AM05 gives LaLuAl2O6 (P4/mmm) a direction-averaged hole mass mh (harmonic mean) of 0.806 m0.

r2SCAN+rVV10 predicts that Hf3SiO8 (Immm, #71) has a direction-averaged hole mass mh (harmonic mean) of 1.703 m0.

PBEsol gives Zn4SSe2Te (Amm2, #38) a direction-averaged hole mass mh (harmonic mean) of 0.218 m0, a Voigt–Reuss–Hill shear modulus of 28.34 GPa, a polycrystalline Young's modulus (Hill) of 73.93 GPa, a largest normal-mode wavenumber at the simulation cell's Brillouin-zone center of 283.6 1/cm, a νH of 0.304 and a longitudinal wave velocity of the polycrystalline aggregate of 4.379 km/s.

LDA+U predicts that LiCrBr4 (P2/m, #10) has a direction-averaged hole mass mh (harmonic mean) of 1.211 m0 and a largest local magnetic moment (spin contribution) of 3.212 μ_B.

PBEsol predicts that MgSnSb2 (I-42d) has a direction-averaged hole mass mh (harmonic mean) of 0.083 m0, a Voigt–Reuss–Hill shear modulus of 15.82 GPa, a polycrystalline Young's modulus (Hill) of 41.83 GPa, an elastic stiffness constant C11 of 52.84 GPa and an elastic stiffness constant C12 of 32.25 GPa.

BEEF-vdW gives BaPdTe (I41md) a direction-averaged hole mass mh (harmonic mean) of 0.226 m0.

PBEsol gives CdAlSbSe (R3m) a direction-averaged hole mass mh (harmonic mean) of 0.154 m0, a Voigt–Reuss–Hill shear modulus of 22.32 GPa, a polycrystalline Young's modulus (Hill) of 58.56 GPa, an elastic stiffness constant C11 of 85.99 GPa and an elastic stiffness constant C12 of 35.68 GPa.

PBEsol gives ScWN3 (P21/m, #11) (remark: doubtful) a direction-averaged hole mass mh (harmonic mean) of 2.067 m0.

MS2 predicts that Mg2SnSiAs4 (I-4) has a direction-averaged hole mass mh (harmonic mean) of 0.304 m0.

r2SCAN+D3(BJ)+SOC gives Cs2ZnSnTe2Se2 (C2, #5) a direction-averaged hole mass mh (harmonic mean) of 0.542 m0 and a mixing energy relative to Cs2ZnSnTe4 and Cs2ZnSnSe4 in the I-42m structure of 15.83 meV atom⁻¹.

r2SCAN+D3(BJ) gives Al2Si2P3Br3 (P31m, #157) a direction-averaged hole mass mh (harmonic mean) of 1.357 m0.

r2SCAN+rVV10 gives FrInO2 (I-42d, #122) a direction-averaged hole mass mh (harmonic mean) of 2.342 m0.